Crystal, System, Theory, Remark, Result
the reaction AlH2Cl* → AlHCl* + H* on Ru(0001), -, optB88-vdW//rev-vdW-DF2, this method puts whole depositions too far uphill, reaction energy (each species adsorbed separately) -0.03 eV
clean Mo(110), "reaction MoCl5 → MoCl4* + Cl* at a full inhibitor layer of 3-hexyne (bound by hexyne → C6H9* + ½ H2; 3.3 per nm²), in-plane cell area 1.54 nm²", r²SCAN+rVV10, "not checked against measurements; a product has no bond to the surface, and might desorb", reaction energy (from the separated reactants to the adsorbed products) -2.23 eV